Simulation summary

the reaction Ru(CH2CHCH2)2* + H* → Ru(CH2CHCH2)* + CH3CHCH2* on Ru(0001); rev-vdW-DF2 (remark: this method missed its lab check; the barrier may be far too high, as the path may not begin at the reactant's lowest pose); activation barrier from the separately adsorbed reactants 1.57 eV
Zn(C₂H₅)₂(a) + MoOF₄(a) → Zn(C₂H₅)₂F(a) + MoOF₃(a) on a Mo(110) surface; RPBE//rev-vdW-DF2 (remark: the barrier may be too low, as DFT didn't follow the whole path); activation barrier from the separately adsorbed reactants 0.61 eV